First-principles data

| compound | case | method | remark | result |
|---|---|---|---|---|
| Si at a Cu site of the metastable coincidence interface joining the Al-terminated (001) face of θ-CuAl₂ to the N-terminated (0001) face of WC-type TaN | solute on the most compressed Cu site, one per 1.08 nm², 3:15 cell match, 15° rotation, TaN strain 0.1% and -3.7% | r2SCAN | not checked against measurements; an idealized interface, with no sites tried inside the TaN; the clean interface may be only metastable; a lower structure may exist | segregation energy from substitutional solution in the CuAl₂ bulk (negative when the solute is bound) -0.09 eV |
| Ag substituting for Cu at the (211) twin boundary in θ-CuAl₂ | one solute per 0.74 nm² of boundary area | PBEsol | not checked against measurements | lowest segregation energy, referenced to a substitutional site in bulk CuAl₂ (negative values favour segregation) -0.14 eV |
| Co substituting for Cu at the coincidence interface of Al-terminated θ-CuAl2(001) with TiN(001) | one solute atom per 0.72 nm², matched at 1:4 surface cells, rotated by 0°, TiN strained by 0.3% and 0.3% | RPBE | not checked against measurements; an idealized interface, with no sites tried inside the TiN | lowest segregation energy, referenced to a substitutional site in bulk CuAl₂ (negative values favour segregation) -0.36 eV |
| cobalt substituting for aluminum at the coincidence interface between Al-terminated θ-CuAl₂(001) and O-terminated α-quartz SiO₂(0001) | areal solute density 1/1.08 nm⁻², commensurate 3:5 surface cells, θ = 15°, ε(SiO₂) = 3.5%, -0.4% | PBEsol | not checked against measurements; an idealized interface, with no sites tried inside the SiO2; the partner has distorted; may depend strongly on the coverage; the solute relaxes over 1 Å off that site | lowest segregation energy, referenced to a substitutional site in bulk CuAl₂ (negative values favour segregation) -1.03 eV |